formula & symmetry & system & functional & remark & result \\
\hline
theta-TaN & P-6m2 & Zn on Ta's site next to a vacancy of Ta, in the lowest form on its migration path & r²SCAN & not checked against measurements & lowest principal elastic dipole moment (positive sign: defect expands the lattice) -29.1 eV; middle principal value of the elastic dipole tensor P$_{ij}$ (positive = expands the crystal) -2.2 eV; highest principal component of the elastic dipole tensor, P$_{max}$ (positive for expansion of the host) -0.8 eV \\
CH$_{3}$CN on the mixed aluminum/nickel-terminated NiAl (110) surface & - & - & r2SCAN+rVV10//rev-vdW-DF2 & the same calculation in rev-vdW-DF2 missed its lab check & energy of adsorption (negative = exothermic) -1.38 eV; formation energy relative to CH$_{4}$(g), NH$_{3}$(g) and H$_{2}$(g) 2.45 eV \\
the gas-phase ligand exchange MoO2I2 + SiH2Cl2 → MoO2ClI + SiH2ClI & - & - & PBE0-D3(BJ)//ωB97X-D3(BJ) & not checked against measurements & enthalpy of reaction at 298 K 16.4 kJ/mol \\
SiO$_{2}$-capped Si$_{0.75}$Ge$_{0.25}$(110) pseudomorphically strained to silicon & - & Si atom (bonded to 2 Si at 2.35 to 2.38 Å and 1 Ge at 2.39 Å; 2.1 Å from the defect's centre; 4.8 Å into the Si0.75Ge0.25 from the interface) at a Si vacancy (charge -2; 4.5 Å into the Si0.75Ge0.25 from the interface) in a stack & HSE06 ΔSCF & atoms' shifts narrowly missed their lab check; one small model of the interface; the frozen core made Si's shifts 12% too large in test molecules & ΔE$_{B}$(Si 2p) relative to the same atom in the defect-free system -1.13 eV \\
amorphous In-Ga-Zn oxide (In:Ga:Zn = 10:1:1) & - & In atom (bonded to 6 O; 3.27 Å from the defect) at interstitial H (charge +1; as a hydroxyl; nearest metals In at 2.6 Å, In at 2.7 Å, In at 2.7 Å, Ga at 2.9 Å and In at 3.0 Å) & LAK on r2SCAN geometries & such values missed their lab check, which had only other elements; a learned potential made the glass & C_Q (e²qQ/h) of ¹¹⁵In 224 MHz \\
Cu3Au-type Ir$_{3}$Hf & - & - & r2SCAN + SOC + Boltzmann transport & the same calculation in r2SCAN missed its lab check & phonon-limited electron mean free path at 295 K, calculated as ρλ divided by the phonon-limited resistivity 6.83 nm; electronic mean free path at 295 K, weighted by contribution to the current 8.43 nm \\
Mo(110) (clean surface) & - & C atom (in CH3Al; bonded to 3 H and Al) of the adsorbed product of the step AlMe2* → AlMe* + Me* (earlier: AlMe3 monomer dissociates at its bond to Me), coverage 0.89 × 10¹⁴ cm⁻² & PBEsol ΔSCF on r2SCAN+rVV10 geometries & its lab check passed, but had no case like this; the product may have lower forms; a charge-transfer final state, so the main line may lie higher & binding energy E$_{b}$ of the carbon 1s level with respect to the Fermi energy after calibration to one experimental line 283.65 eV \\
single-layer MoSe$_{2}$ capped with one MoSSe layer (Se-Mo-S, S outermost) in AbA-CbC stacking order & - & atomic planes listed from the bottom, A/B/C for anions, layers strained to share one in-plane unit cell & HSE06-D3(BJ) on r2SCAN+rVV10 geometries & not checked against measurements & Δφ (electrostatic potential in vacuum, above minus below) -766.3 mV \\
the gas-phase dissociative electron attachment e⁻ + CHF2CN → CHF2 + CN⁻ & - & parent molecule: difluoroacetonitrile & ωB97M-V//ωB97X-D3(BJ) & not checked against measurements & 0 K thermochemical threshold energy 0.88 eV \\
TiN & Fm-3m & (111) surface, terminated by nitrogen atoms,, unreconstructed surface & GGA-PBEsol & not checked against measurements & work function φ 7.0 eV \\
substitutional B on the Si site 0.6 Å below the Ni-terminated δ-Ni$_{2}$Si(100) surface & - & crystal axes b, a, c in order of increasing length & RPBE on rescaled rev-vdW-DF2 geometries & the same calculation in rev-vdW-DF2 missed its lab check on pure metals; the clean slab may be magnetic & substitution energy of B for Si (B referenced to gas-phase BH$_{3}$ minus 3/2 H$_{2}$, Si to solid Si) 0.70 eV \\
aqueous cleavage of the Hf-O bond of Hf(OH)3-OTi(OH)3 (a cluster model of doped or mixed HfO2) by H3PO4 & - & with 3 more explicit water molecules and 1 mol dm⁻³ etchant, entering group attaches to the metal first, not the most favourable route found & PBE0-D3(BJ)/SMD//B3LYP-D4 & this method missed its lab check; rough, as a constrained structure stands in for a saddle; the metal has fewer neighbors than in many solids, so may react far more easily than its film; the metal may hold too few waters; ωB97M-V's barriers on metals are below measured ones; forms with a further bridge, which can be much lower, were left out & Gibbs free energy of activation ΔG‡ at 25 °C for the greatest climb from the reactants or any previously reached minimum 74.3 kJ/mol \\
step in which adsorbed NH$_{2}$ and adsorbed O react to give adsorbed NH and adsorbed OH on Cu(111) & - & - & optB88-vdW//rev-vdW-DF2 & not checked against measurements & reaction energy with each species adsorbed separately -0.13 eV \\
gaseous MoCl4(OMe) & - & name: tetrachloro(methoxo)molybdenum & ωB97X-D3(BJ) & - & ZPE 1.305 eV \\
clean Cu$_{2}$O(111) surface & - & ordered monolayer of the phosphonic acid C11H25O4P (R-PO(OH)2 → RPO3H* + H*, R = 11-hydroxyundecyl, H* on a surface anion) & r2SCAN+rVV10 on rev-vdW-DF2 geometries & not checked against measurements; a non-stoichiometric surface may be more stable; a small difference, which magnifies errors; at one density or more, not every molecule is bonded to the surface; at one density or more, protons moved, so the layer isn't quite the equation's product; at one density or more, includes a rearrangement of the surface & grafting energy per additional molecule between grafting densities of 3.23 and 4.84 nm⁻² (negative = favourable) -2.9 eV \\
amorphous SiO$_{2}$ surface bearing 4.1 OH groups per nm² & - & reaction O-H* + SnCl4 → O-SnCl3* + HCl, 1.45 nm² periodic slab model & optB88-vdW//r2SCAN+rVV10 & not checked against measurements; one patch of a glass that a learned potential made; the slab has a lower form & reaction energy before product desorption, relative to the separated reactants -0.13 eV; reaction energy from the separated reactants to the separated products 0.17 eV; product desorption energy 0.30 eV \\